{"compound": "AlB2-type BaGa₂", "method": "hybrid DFT (HSE06)", "calculated band gap [eV]": 0.00}
{"compound": "Ta₃WSe₆", "space_group": "R3", "method": "DFT-PBEsol", "formation energy [eV per atom]": -0.46}